Simulation summary

Compound, Symmetry, Case, Functional, Remark, Result
fluorinated In₂O₃(111) surface of the bixbyite phase at a F coverage of 3.4 nm⁻², -, "reaction In(C2H5)2* + F* → In vacancy + InF(C2H5)2(g) at a top In atom (originally bonded to 3 O and 3 F), surface area of 1.78 nm² per cell", RPBE//r2SCAN+rVV10, not checked against measurements; a state may be metastable, etch product desorption energy 0.99 eV
baddeleyite-type hafnium dioxide, -, "S at the O position adjacent to an O-site vacancy, charge 0, on the O site with 3 Hf at 2.04 to 2.14 Å, atom: S with 5 Hf at 2.36 to 3.21 Å and 7 O at 2.68 to 2.96 Å, part of the defect", r2SCAN ΔSCF, "such values missed their lab check, which had only other elements", S 2p core-level binding energy shift relative to substitutional S on the O site in charge state 0 0.09 eV; initial-state S 2p binding-energy shift with respect to the S_O defect with charge 0 0.19 eV; final-state contribution to the S 2p core-level shift relative to S on the O site in charge state 0 -0.10 eV
InGaZnO4, P2/m, "vanadium (V, which isn't a vacancy) on Ga's site, with its cations ordered, in its lowest form at each charge", r²SCAN, one charge would lose its carrier to a band; not checked against measurements, "(0/+1) level relative to the valence band maximum 1.92 eV; linear pressure coefficient of ε(+1/0) − E_VBM -8 meV/GPa; pressure dependence of the (+1/0) level depth below E_C, d(E_C − E_T)/dP 27 meV/GPa"
gaseous MoO(NH2)2, -, name: diamidooxomolybdenum, ωB97X-D3(BJ), a ground state's spin is unsure, Mo–O distance 1.651 Å; Mo(center)–N(ligand) distance 1.927 Å; N–Mo–N angle 126 deg; angle N-Mo-O 117 deg
beta-Si3N4, P63/m, "vacancy of N, charge -2, spin 1/2, on the N site with 3 Si at a mean 1.74 Å, about Cs symmetry", PBEsol on HSE06 geometries, -, integrated spin density summed over all N sites 0.30 electrons; integrated spin density summed over all Si sites 0.70 electrons
the reaction CH3CCCCH3* → CH3CCCCH2* + H* on Co/Si-terminated CoSi2(110), -, -, rev-vdW-DF2, this method missed its lab check, activation energy (E_a) relative to the adsorbed reactant state 0.54 eV
Si(100)-(2×1) with the dangling bond of each dimer atom saturated by H, -, "band of the Si-H stretch of SiH bonded to three Si (4 modes per cell) at the reacting site before the step Si-H* + SiCl4 → Si-SiCl3* + HCl, in-plane cell area of 1.2 nm²", PBEsol, not checked against measurements, IR band intensity per simulation cell (electric field along the surface normal) 55 km/mol
perovskite CaTiO₃ with 1 Sc and 1 Nb both substituting for Ti per 8 formula units, -, "lowest-energy config. found, stress = 0, SG P1, pseudocubic a ≤ b ≤ c", LDA, not checked against measurements, cell parameter a 3.786 Å; lattice parameter b 3.803 Å; unit-cell edge length c 3.803 Å; V_cell/Z 54.74 Å^3; mean metal–anion–metal bridging angle between octahedra 151.4 deg; largest cell-angle deviation Δθ_max from 90° 1.5 deg